With PBEsol, we obtain for the band of the Hf-N stretch of N bonded to two C and Hf (mixed with the rock of CH3 bonded to N; symmetric N-C stretch of CH3 bonded to N; the higher in wavenumber of 2 such; one mode per cell) at the reacting site after the step O-H* + HfCp(NMe2)3 → O-Hf(C5H5)(NMe2)2* + HNMe2 on Q³ α-cristobalite SiO2(101) surface (4.9 SiOH nm⁻²) (1.6 nm² cell) (remark: not checked against measurements; the product may have lower forms; rough, from few k-points) an infrared intensity (per cell, summed over both in-plane directions) of 19 km/mol.